Computed values

The (010) surface of Mg7SiN6 (space group Ibam) was studied in r2SCAN meta-GGA, where its surface formation energy equals 1.7 J/m².

Sr2InGe (space group P21/m, No. 11) was studied in r2SCAN+rVV10, where its crystallographic density Dx equals 4.70 g/cm³, its energy relative to competing phases equals 21 meV per atom, its cohesive energy per atom equals 3.29 eV/atom and its electronic DOS g(EF) equals 0.49 per eV per atom.

Zn5In2S8 (space group P2, No. 3) was studied in DD-r2SCANH with spin-orbit coupling, where its calculated E_gap equals 3.2 eV. As measured, Zn5In2S8 (hexagonal) has a band gap of 2.84 eV.

YZnPO (space group R-3m) was studied in AMSET (on HSE06's bands), where its electron drift mobility in the photodiode equals 103.1 cm2/V·s and its mobility μp of holes in the photodiode material equals 65.2 cm2/V·s.